DFT results

formula & space group & case & method & remark & result & experiment \\
\hline
Be$_3$CdTe$_4$ & I-42m & - & HSE06 hybrid DFT & - & formation energy -0.5 eV per atom & - \\
MgC2 & P42/mnm & Ru substituting for Mg, 1 in 16 & DFT (PBEsol) & - & substitution energy 1.9 eV & - \\
Co$_5$Ir$_2$ & C2/m & - & mTASK & - & electronic density of states near the Fermi level (within about 0.2 eV) 0.629 states/eV per atom; spin polarization near the Fermi level -59.76 %; largest local spin magnetic moment μ$_{spin}$ 2.178 Bohr magnetons & - \\
RhLa$_3$Se$_2$(100) surface & I4/mmm & d$_{slab}$ = 8.5 Å & r2SCAN meta-GGA & - & E$_{surf}$ 0.9 J m⁻² & - \\
Sc$_2$SbSe & Pnma & - & r2SCAN meta-GGA & - & atomic volume 23 Å3/atom & - \\
PdNb$_4$Ta$_5$(101) surface & P4/mmm & d$_{slab}$ = 12.8 Å & HSE06 hybrid DFT & - & electronic density of states near the Fermi level (within about 0.2 eV) 0.731 states/eV per atom & - \\
InY$_4$S$_2$ & P2$_1$/m & neutral point defect $\mathrm{Y_{i}}$, supercell of 28 atoms & r2SCAN meta-GGA & - & greatest distance moved by any host atom 0.694 angstrom & - \\
GeSb$_4$S$_7$ & P-3m1 & neutral point defect $\mathrm{Ge_{i}}$, supercell of 36 atoms & DFT-LDA & - & calculated largest spacing between adjacent energy levels near the Fermi level 0.355 eV; calculated energy gap between occupied and unoccupied states 0.000 eV & - \\
Sc2PdZn6 & C2/m & - & r2SCAN meta-GGA & - & electronic density of states near the Fermi level (within about 0.2 eV) 0.450 states/eV per atom & - \\
tungstia & P-42$_1$m & - & HSE06 hybrid DFT & - & calculated largest spacing between adjacent energy levels near the Fermi level 2.378 eV; calculated energy gap between occupied and unoccupied states 2.378 eV & WO3 (P21/c): band gap = 2.7 eV (indirect) \\
MnLa$_4$OS$_6$ & P6$_3$mc & point defect $\mathrm{N_{O}}$, substituted fraction x = 1/4 & DFT-LDA & not the ground state; doubtful: it includes the strain energy of another functional's geometry & substitution energy 4.5 eV & - \\
Rb2IrO2F4 & C2/m & (110) surface, 20.7 Å film & r2SCAN meta-GGA & - & mean distance to the closest neighbouring atom 2.117 angstrom; extent of the slab's atomic coordinates along the surface normal 18.89 angstrom; shortest interatomic distance d$_{min}$ 1.777 angstrom & - \\
ordered Cs$_{0.5}$Rb$_{0.5}$PbBi(010) surface & Imm2 & d$_{slab}$ = 14.0 Å & N12 & doubtful: it includes the strain energy of another functional's geometry & E$_{surf}$ 0.1 J m⁻² & - \\
Al$_4$Cu$_5$ & I4/mmm & - & EAM (force field) & - & lowest zone-center optical phonon frequency (negative if imaginary) 133.8 cm^-1 & - \\
Zn$_2$AgSr$_3$Ba$_3$ & P31m & point defect $\mathrm{Hg_{Zn}}$, substituted fraction x = 1/6 & DFT (PBEsol) & - & unit-cell parameter a 8.666 angstrom; lattice parameter c 5.242 angstrom; avg. dopant–NN distance (9 neighbors) 3.577 angstrom; relative change in volume per atom 0.396 % & - \\
BaCuCrAs2 & I-4m2 & (100) surface, 6.1 Å film & HSE06 hybrid DFT & - & calculated band-gap energy 0.0 eV & - \\
Cu$_5$Au & Cmmm & - & mTASK & - & electronic density of states near the Fermi level (within about 0.4 eV) 0.256 states/eV per atom & - \\
LuCo2Ge2 & I4/mmm & - & r2SCAN meta-GGA & - & unit-cell parameter a 3.878 angstrom; lattice parameter c 9.988 angstrom & - \\
americium diiodide(001) surface & P2$_1$/c & d$_{slab}$ = 15.2 Å & DFT (PBEsol) & - & largest local spin magnetic moment μ$_{spin}$ 6.636 Bohr magnetons & - \\
ordered CrAl$_{0.5}$In$_{0.5}$Se$_3$ & Cm & - & rev-vdW-DF2 & - & atomic volume 23 Å3/atom & - \\
PtCaP(11-20) surface & P-6m2 & d$_{slab}$ = 10.0 Å & DFT (PBEsol) & - & E$_{surf}$ 1.3 J m⁻² & - \\
Ta$_4$WCrZr$_2$C$_8$ & P-1 & - & r2SCAN meta-GGA & - & density 11.40 g cm⁻³; mean distance to the closest neighbouring atom 2.192 angstrom; unit-cell parameter a 5.495 angstrom; lattice parameter b 6.336 angstrom; lattice parameter c 6.336 angstrom; mean interatomic distance between chromium and its 6 nearest neighbouring atoms 2.224 angstrom & - \\
Y2Ni4Ge3Si & P-4m2 & Au substituting for Ni (site 2 of 3), 1 in 16 & PET-OMat-S (machine-learned potential) & - & substitution energy 0.5 eV & - \\
ordered Hf$_{0.5}$Ti$_{0.5}$Mn$_2$ & F-43m & Ti-site vanadium, substituted fraction x = 1/4 & r2SCAN meta-GGA & doubtful & electronic density of states near the Fermi level (within about 0.4 eV) 0.831 states/eV per atom; spin polarization near the Fermi level 37.64 %; total spin magnetic moment of the cell 19.23 Bohr magnetons; largest local spin magnetic moment μ$_{spin}$ 2.179 Bohr magnetons & - \\
BaRhPdSb2 & P4/nmm & (100) surface, 7.0 Å film & HSE06 hybrid DFT & - & calculated band-gap energy 0.0 eV & - \\
ordered In$_{0.5}$Ga$_{0.5}$As$_{0.5}$Sb$_{0.5}$ & Pmm2 & neutral point defect $\mathrm{Vac_{As}}$ (site 1 of 3), supercell of 24 atoms & N12 & - & calculated energy gap between occupied and unoccupied states 0.000 eV & - \\
MoTa$_2$N$_3$ & Pmc2$_1$ & neutral point defect $\mathrm{Vac_{N}}$ (next to 2 Mo and 3 Ta), supercell of 24 atoms & DFT (PBEsol) & - & electronic density of states near the Fermi level (within about 0.4 eV) 0.405 states/eV per atom & - \\
thenardite-type cadmium orthosilicate(001) surface & - & d$_{slab}$ = 11.8 Å & MACE-MPA-0 (machine-learned potential) & - & E$_{surf}$ 0.7 J m⁻² & - \\
Sc$_4$PSe$_2$S & P2/m & neutral point defect $\mathrm{Vac_{Sc}}$ (next to 2 P, 1 S and 3 Se), supercell of 32 atoms & r2SCAN+rVV10 & - & electronic density of states near the Fermi level (within about 0.4 eV) 0.401 states/eV per atom & - \\
SrHOBr(11-20) surface & P6$_3$mc & d$_{slab}$ = 8.3 Å & HSE06 hybrid DFT & - & extent of the slab's atomic coordinates along the surface normal 7.053 angstrom; shortest interatomic distance d$_{min}$ 0.959 angstrom & - \\
NbLaBa$_2$O$_6$ & I4/m & neutral point defect $\mathrm{Vac_{O}}$ (6-fold site), supercell of 40 atoms & DD-RSH-CAM & - & calculated largest spacing between adjacent energy levels near the Fermi level 3.292 eV; calculated energy gap between occupied and unoccupied states 0.000 eV; largest local spin magnetic moment μ$_{spin}$ 0.175 Bohr magnetons & - \\
Ba3InSe4Cl & I4/mcm & neutral Ba vacancy (9-fold site), 36-atom cell & r2SCAN meta-GGA & doubtful: the moment doesn't fit the electron count, so bands are partly filled on this k-mesh & total spin magnetic moment of the cell 1.257 Bohr magnetons; largest local spin magnetic moment μ$_{spin}$ 0.123 Bohr magnetons & - \\